Computed values

ThPd6Pb [P4/mmm] by r²SCAN → interband part of Im ε(ω) at a photon energy of 0.5 eV 17, interband part of Im ε(ω) at a photon energy of 0.75 eV 15, interband part of Im ε(ω) at a photon energy of 1 eV 33, interband part of Im ε(ω) at a photon energy of 1.25 eV 29, interband part of Im ε(ω) at a photon energy of 1.5 eV 30, interband part of Im ε(ω) at a photon energy of 2 eV 24
Ca2Ga3Ge [Pmm2] by r²SCAN → interband part of Im ε(ω) at a photon energy of 3 eV 12, interband part of Im ε(ω) at a photon energy of 5 eV 7.4
NiPtSi [Pnma] by r²SCAN → interband part of Im ε(ω) at a photon energy of 0.5 eV 93, interband part of Im ε(ω) at a photon energy of 0.75 eV 37, interband part of Im ε(ω) at a photon energy of 1 eV 27, interband part of Im ε(ω) at a photon energy of 1.25 eV 23, interband part of Im ε(ω) at a photon energy of 1.5 eV 21, interband part of Im ε(ω) at a photon energy of 2 eV 15
LiBa2Pb6 [Fm-3m] by r²SCAN → interband part of Im ε(ω) at a photon energy of 3 eV 9.9, interband part of Im ε(ω) at a photon energy of 5 eV 4.2
Sc4Ni2GaGe4 [C2/m] by r²SCAN → interband part of Im ε(ω) at a photon energy of 0.5 eV 47, interband part of Im ε(ω) at a photon energy of 0.75 eV 26, interband part of Im ε(ω) at a photon energy of 1 eV 29, interband part of Im ε(ω) at a photon energy of 1.25 eV 29, interband part of Im ε(ω) at a photon energy of 1.5 eV 24, interband part of Im ε(ω) at a photon energy of 2 eV 21
MnP-type nickel monosilicide [Pnma] by r²SCAN → interband part of Im ε(ω) at a photon energy of 3 eV 13, interband part of Im ε(ω) at a photon energy of 5 eV 16
La2Pd2Ga [P4/mbm] by r²SCAN → interband part of Im ε(ω) at a photon energy of 0.5 eV 72, interband part of Im ε(ω) at a photon energy of 0.75 eV 57, interband part of Im ε(ω) at a photon energy of 1 eV 30, interband part of Im ε(ω) at a photon energy of 1.25 eV 25, interband part of Im ε(ω) at a photon energy of 1.5 eV 20, interband part of Im ε(ω) at a photon energy of 2 eV 14
BaCu2As2 [I4/mmm] by r²SCAN → interband part of Im ε(ω) at a photon energy of 3 eV 7.4, interband part of Im ε(ω) at a photon energy of 5 eV 8.2
CaNi2Al5 [Immm] by r²SCAN → interband part of Im ε(ω) at a photon energy of 3 eV 18, interband part of Im ε(ω) at a photon energy of 5 eV 6.6
Zr3Rh2 [P4/mmm] by r²SCAN → interband part of Im ε(ω) at a photon energy of 3 eV 13, interband part of Im ε(ω) at a photon energy of 5 eV 11
LaZnSn [P63/mmc] by r²SCAN → interband part of Im ε(ω) at a photon energy of 0.5 eV 0.66, interband part of Im ε(ω) at a photon energy of 0.75 eV 8.1, interband part of Im ε(ω) at a photon energy of 1 eV 28, interband part of Im ε(ω) at a photon energy of 1.25 eV 31, interband part of Im ε(ω) at a photon energy of 1.5 eV 31, interband part of Im ε(ω) at a photon energy of 2 eV 22
Sr2Ir3ZnGa4 [P-4m2] by r²SCAN → interband part of Im ε(ω) at a photon energy of 0.5 eV 72, interband part of Im ε(ω) at a photon energy of 0.75 eV 68, interband part of Im ε(ω) at a photon energy of 1 eV 39, interband part of Im ε(ω) at a photon energy of 1.25 eV 25, interband part of Im ε(ω) at a photon energy of 1.5 eV 23, interband part of Im ε(ω) at a photon energy of 2 eV 16
HgBi2 [C2/c] by r²SCAN+rVV10 → interband part of Im ε(ω) at a photon energy of 3 eV 4.3, interband part of Im ε(ω) at a photon energy of 5 eV 4.6
Sn6P2Se3S [C2/m] by r²SCAN+rVV10 → interband part of Im ε(ω) at a photon energy of 3 eV 17, interband part of Im ε(ω) at a photon energy of 5 eV 4.8
Ru2WGa [Fm-3m] by r²SCAN → interband part of Im ε(ω) at a photon energy of 3 eV 44, interband part of Im ε(ω) at a photon energy of 5 eV 10
Sc3NiZn2 [P4/mmm] by r²SCAN → interband part of Im ε(ω) at a photon energy of 0.5 eV 37, interband part of Im ε(ω) at a photon energy of 0.75 eV 23, interband part of Im ε(ω) at a photon energy of 1 eV 18, interband part of Im ε(ω) at a photon energy of 1.25 eV 10, interband part of Im ε(ω) at a photon energy of 1.5 eV 8.8, interband part of Im ε(ω) at a photon energy of 2 eV 11